First-principles data

We ran SevenNet-l3i5 (machine-learned potential) on PdSnF6 (space group No. 166) and found that its volume is 13.2 Å3/atom.
When Ag2Al (space group C2/c) is calculated with PET-OMat-S (machine-learned potential), the volume is 16.9 Å3/atom.